* FLa3N4Si [Pnma]: DFT-r2SCAN ⟨ħω_LO⟩ 57 meV
* HgSSn [P3m1]: r2SCAN+rVV10 and r2SCAN ⟨ħω_LO⟩ 30 meV
* ordered W0.75Mo0.25Te2 [P-6m2]: r2SCAN+rVV10 and r2SCAN ⟨ħω_LO⟩ 28 meV
* GeKNO [Pca21]: DFT-r2SCAN ⟨ħω_LO⟩ 53 meV
* CuDyOSe [P4/nmm]: DFT-r2SCAN ⟨ħω_LO⟩ 34 meV
* As2BaSi [I-42d]: r2SCAN+rVV10 and r2SCAN ⟨ħω_LO⟩ 22 meV
* Ag2MgS4Si [I-4]: DFT-r2SCAN ⟨ħω_LO⟩ 40 meV
* FOSm [Pnma]: DFT-r2SCAN ⟨ħω_LO⟩ 55 meV
* BiO8P2Y [I-4m2]: DFT-r2SCAN ⟨ħω_LO⟩ 59 meV
* Li4SrP2 [R-3m]: DFT-r2SCAN ⟨ħω_LO⟩ 37 meV
* BiHfSbO6 [P-31c]: DFT-r2SCAN ⟨ħω_LO⟩ 57 meV
* ordered Mg0.5Zn0.5S [Cm]: DFT-r2SCAN ⟨ħω_LO⟩ 46 meV
* Bi2Hf3Ni4Sb2 [I-42m]: DFT-r2SCAN ⟨ħω_LO⟩ 29 meV
* NiP4Si3 [I-42m]: DFT-r2SCAN ⟨ħω_LO⟩ 37 meV
* SnS2 [R-3m]: r2SCAN+rVV10 and r2SCAN ⟨ħω_LO⟩ 37 meV
* spinel MgS4Y2: DFT-r2SCAN ⟨ħω_LO⟩ 42 meV
* Pd4Sb4TiZr2 [I-42m]: DFT-r2SCAN ⟨ħω_LO⟩ 27 meV
* BO2TeY [Cmc21]: DFT-r2SCAN ⟨ħω_LO⟩ 38 meV
* Zn3Al2SeS5 [R3]: DFT-r2SCAN ⟨ħω_LO⟩ 40 meV
* Al2MgSe3Te [P1]: r2SCAN+rVV10 and r2SCAN ⟨ħω_LO⟩ 40 meV
* Ba2MgTeO6 [Fm-3m]: DFT-r2SCAN ⟨ħω_LO⟩ 60 meV
* Al2S6Zn3 [R3]: DFT-r2SCAN ⟨ħω_LO⟩ 42 meV
* ScSiTe3 [P-31m]: r2SCAN+rVV10 and r2SCAN ⟨ħω_LO⟩ 29 meV
* AsO3Sc [R3m]: DFT-r2SCAN ⟨ħω_LO⟩ 79 meV